Simulation summary

| Formula | Case | Method | Al 2p3/2 CLS relative to the substrate component [eV] |
|---|---|---|---|
| bare α-Al2O3(0001) | surface Al atom (bonded to 3 O, and to O of the adsorbate; 0.2 Å above the adsorbate-free surface's top heavy atom) beside intact adsorbed N2O, coverage 0.73 per nm² | PBEsol ΔSCF on r2SCAN+rVV10 geometries | 0.36 |